Calculated properties

* hydroxylated (001) surface of monoclinic HfO2 with 7.6 bridging OH groups per nm², band of the bend of OH bonded to two Hf (the 2nd highest in wavenumber of 3 such; one mode per cell) at the reacting site before the step O-H* + O-HfCl3* → (O)2HfCl2* + HCl (earlier: HfCl4 binds at O-H and loses Cl as HCl; one surface proton had also moved), 1.1 nm² cell: rev-vdW-DF2 (remark: such values missed their lab check in r2SCAN+rVV10) harmonic wavenumber 1035 cm-1
* HfSiO4 in I41/amd, Al on Si's site next to a vacancy of O, charge +1, Cs symmetry, local vibrational mode: the 2nd highest of 2, mostly of atoms other than the defect's Al, in a phonon gap: r²SCAN (remark: its lab check passed, but had no case like this) harmonic wavenumber 850 cm-1
* bare Al(111) surface, band of the Al-O stretch of O bonded to Al and Mo (the higher in wavenumber of 2 such; one mode per cell) at the reacting site after the step MoO2Cl2 → MoO2Cl* + Cl*, 1.1 nm² cell: r²SCAN+rVV10 (remark: such values missed their lab check in r2SCAN+rVV10; the product may have lower forms) harmonic wavenumber 621 cm-1
* bixbyite In2O3 in No. 206, Al_{In} center, charge +1, C2 symmetry, local vibrational mode: the 2nd highest of 2, mostly of atoms other than the defect's Al, in a phonon gap: HSE06 at r²SCAN's lattice (remark: its lab check passed, but had no case like this; may lie within the host's longitudinal optical band) harmonic wavenumber 269 cm-1
* diamond-cubic Ge in No. 227, Ga_{Ge}–H_{i} complex, at the measured lattice, charge 0, Cs but nearly C3v symmetry, local vibrational mode: the highest of 3, mainly a stretch of Ge-H: GGA-PBEsol (remark: rough, as the stretch pulls hard on its neighbours) harmonic wavenumber (64-site cell, one k-point) 1879 cm-1
* bare W(110) surface, band of the rock of CH3 bonded to N (the 2nd highest in wavenumber of 3 such; one mode per cell) at the reacting site after the step SiMe3(NMe2) → SiMe3* + NMe2*, 1.1 nm² cell: GGA-PBEsol (remark: such values missed their lab check in r2SCAN+rVV10; the product may have lower forms) harmonic wavenumber 1074 cm-1
* ZB ZnS(110) at a coverage of 1 H2S per top-layer Zn (2/3 as H2S*, 1/3 as SH* + H*), band of the rock of SH2 bonded to Zn (mixed with the wag of SH2 bonded to Zn; the higher in wavenumber of 2 such; one mode per cell) at the reacting site before the step S-H* + HfCl4 → S-HfCl3* + HCl, 1.2 nm² cell: rev-vdW-DF2 harmonic wavenumber 658 cm-1
* wurtzite GaN, P_{N}–Ga_{i} complex, charge +3, Cs symmetry, local vibrational mode: the highest of 3, mainly a stretch of Ga-P, in a phonon gap: RPBE at r²SCAN's lattice (remark: its lab check passed, but had no case like this) harmonic wavenumber 449 cm-1
* Si0.5Ge0.5(100) surface with OH on the dimer Si and H on the dimer Ge, in a zigzag pattern along each row, band of the rock of CH3 bonded to Si (the 3rd highest in wavenumber of 3 such; one mode per cell) at the reacting site after the step O-H* + SiMe3(NMe2) → O-SiMe3* + HNMe2, 1.2 nm² cell: rev-vdW-DF2 (remark: one random arrangement of the alloy; the product may have lower forms) harmonic wavenumber 672 cm-1
* zincite (ZnO), S_{O}–V_{Zn} complex, charge -2, Cs symmetry, local vibrational mode: the 3rd highest of 4 found about its light atoms, mainly a stretch of Zn-S, in a phonon gap: RPBE at r²SCAN's lattice (remark: its lab check passed, but had no case like this) harmonic wavenumber 334 cm-1
* NH2/H-terminated Si(100)-(2×1) (one of each per dimer, all NH2 on the same side of the dimer row), band of the wag of NH2 bonded to Si (2 modes per cell) at the reacting site before the step N-H* + Hf(NEtMe)4 → N-Hf(NEtMe)3* + HNEtMe, 1.2 nm² cell: r²SCAN+rVV10 harmonic wavenumber (intensity-weighted mean) 534 cm-1, harmonic wavenumber with D in place of H 431 cm-1
* bare Ir(111) surface, band of the rock of CH3 bonded to Si (the 3rd highest in wavenumber of 3 such; one mode per cell) at the reacting site after the step SiHMe3 → SiMe3* + H*, 1.0 nm² cell: rev-vdW-DF2 (remark: such values missed their lab check in r2SCAN+rVV10; the product may have lower forms) harmonic wavenumber 652 cm-1
* hydroxylated hexagonal La2O3(0001) at a coverage of 10.0 OH per nm², band of the antisymmetric La-O stretch of OH bonded to three La (mixed with the bend of OH bonded to three La; 4 modes per cell), 1.2 nm² cell: r²SCAN+rVV10 (remark: such values missed their lab check in r2SCAN+rVV10; one of several forms of this termination; less sure, as it couples to atoms that were held) harmonic wavenumber (intensity-weighted mean) 385 cm-1, harmonic wavenumber with D in place of H 333 cm-1
* alpha-quartz GeO2 in P3121, Al on Ge's site next to Si on Ge's site, charge -1, C1 symmetry, local vibrational mode: the 6th highest of 11, in a phonon gap: r²SCAN (remark: its lab check passed, but had no case like this; may lie within the host's longitudinal optical band) harmonic wavenumber 645 cm-1, harmonic wavenumber (³⁰Si in place of ²⁸Si at the defect's Si) 640 cm-1
* w-AlN, Hf_{Al}–H_{i} complex, charge -1, C1 symmetry, local vibrational mode: the 2nd highest of 3: HSE06 at r²SCAN's lattice harmonic wavenumber 1492 cm-1
* CuAu-I ordered InGaAs2, C_{As}–C_{As} complex, In and Ga in alternate (001) planes (the real alloy is mostly random), charge +2, C1 symmetry, local vibrational mode: the highest of 4 found about its light atoms, mainly a stretch of C-C: PBEsol at r²SCAN's lattice harmonic wavenumber (64-site cell, one k-point) 1835 cm-1
* zinc-blende AlAs in No. 216, O_{As}–Si_{Al} complex, charge 0, C3v symmetry, local vibrational mode: the 2nd highest of 8, mostly of atoms other than the defect's O and Si: HSE06 at r²SCAN's lattice (remark: may lie within the host's longitudinal optical band) harmonic wavenumber (64-site cell, one k-point) 417 cm-1
* α-cristobalite SiO2(101) with 4.9 single silanols per nm², band of the symmetric Al-C stretch of CH3 bonded to Al (the lower in wavenumber of 2 such; one mode per cell) at the reacting site after the step O-SiMe3* + Al2Me6 → O-Al2Me5* + SiMe4 (earlier: SiMe3(NMe2) binds at O-H and loses NMe2 as HNMe2), 1.6 nm² cell: rev-vdW-DF2 (remark: such values missed their lab check in r2SCAN+rVV10; the product may have lower forms; less sure, as it couples to atoms that were held) harmonic wavenumber 529 cm-1
* amorphous InGaZnO4 slab bearing 6.9 OH per square nanometer of surface, band of the rock of CH3 bonded to C (the 2nd highest in wavenumber of 3 such; one mode per cell) at the reacting site after the step O-AlMe(OiPr)* + H2O → O-Al(OH)(OiPr)* + CH4 (earlier: AlMe2(OiPr) monomer binds at O-H and loses Me as CH4), 1.2 nm² cell: rev-vdW-DF2 (remark: such values missed their lab check in r2SCAN+rVV10; one small patch, and a learned potential made the glass; the product may have lower forms) harmonic wavenumber 1096 cm-1
* bare Ru(0001), band of the umbrella of CH3 bonded to N (mixed with the antisymmetric deformation of CH3 bonded to N; 2 modes per cell) at the reacting site before the step NMe2* → MeN=CH2* + H* (earlier: NMe2 is adsorbed alone), 1.0 nm² cell: r²SCAN+rVV10 (remark: such values missed their lab check in r2SCAN+rVV10) harmonic wavenumber (intensity-weighted mean) 1448 cm-1, harmonic wavenumber with D in place of H 1063 cm-1
* tungstenite (WS2) in No. 194, C_{S} center, 2H polytype, at the measured lattice, charge -1, C3v symmetry, local vibrational mode: the highest of 2, 2-fold degenerate: HSE harmonic wavenumber 637 cm-1
* 4H-SiC in No. 186, Be_{Si}–F_{i} complex, 4H polytype, charge -1, C1 symmetry, local vibrational mode: the highest of 5, mainly a stretch of C-F: r²SCAN (remark: may lie within the host's longitudinal optical band) harmonic wavenumber 994 cm-1, harmonic wavenumber (¹³C in place of ¹²C at a C 1.45 Å from the defect's F) 985 cm-1
* bare Mo(110) surface, band of the rock of CH3 bonded to three Mo (the higher in wavenumber of 2 such; one mode per cell) at the reacting site before the step Me* → CH2* + H* (earlier: Me is adsorbed alone), 1.1 nm² cell: rev-vdW-DF2 (remark: such values missed their lab check in r2SCAN+rVV10) harmonic wavenumber 576 cm-1
* bare Rh(111) surface, band of the antisymmetric deformation of CH3 bonded to Si (mixed with the umbrella of CH3 bonded to N; 6 modes per cell) at the reacting site after the step SiMe3(NMe2) → SiMe3* + NMe2*, 1.0 nm² cell: r²SCAN+rVV10 (remark: such values missed their lab check in r2SCAN+rVV10; the product may have lower forms) harmonic wavenumber (intensity-weighted mean) 1422 cm-1, harmonic wavenumber with D in place of H 1028 cm-1